According to r2SCAN, Ca2Ir2ZnAl3 (space group Cm, monoclinic) has a Drude plasma frequency of 4.27 eV, a root-mean-square Fermi velocity of 5.46 ×10⁵ m/s, a ρ_0 × λ of 16.1 ×10⁻¹⁶ Ω m², an ω_p,min of 1.74 eV, a largest principal plasma frequency of 5.25 eV and a product of resistivity and electron mean free path along the most favourable axis of 10.5 ×10⁻¹⁶ Ω m².

According to r2SCAN, Sr3Pt4As4 (space group Immm, orthorhombic) has a Drude plasma frequency of 3.45 eV, a root-mean-square Fermi velocity of 6.02 ×10⁵ m/s, a ρ_0 × λ of 26.7 ×10⁻¹⁶ Ω m², an ω_p,min of 2.41 eV, a largest principal plasma frequency of 4.34 eV and a product of resistivity and electron mean free path along the most favourable axis of 19.0 ×10⁻¹⁶ Ω m².